Computed values

Q: What does DFT (r2SCAN) give for Mn2IrCo2PdGa2 (P-4m2) (-1.2% biaxial strain in the (001) plane)?
A: The cell volume per atom is 13.0 A^3/atom.

Task: estimate the EAM (force field) result for Mo₂W₃Ta₃ (Immm) (-1.2% [001] uniaxial strain).
Answer: cell volume per atom 16.4 A^3/atom

Task: estimate the DFT (r2SCAN) result for Pd₅Re (Cmmm) (+2.4% (001) biaxial strain).
Answer: cell volume per atom 15.0 A^3/atom

Task: estimate the DFT (r2SCAN) result for PbTi₃ (Cmcm).
Answer: cell volume per atom 18.4 A^3/atom

Task: estimate the PET-MAD-S 1.6 (machine-learned potential) result for NbYCN (P6̄m2).
Answer: cell volume per atom 12.8 A^3/atom

Task: estimate the r2SCAN+D3(BJ) result for ZnPbTe₂ (R3m) (+2% (0001) biaxial strain).
Answer: cell volume per atom 35.2 A^3/atom

Task: estimate the DFT (r2SCAN) result for ordered Al₂SiSe₀.₅S₀.₅ (P1).
Answer: cell volume per atom 22.6 A^3/atom

Task: estimate the SCAN+rVV10 result for MgCa₂Se₃ (Immm).
Answer: cell volume per atom 24.1 A^3/atom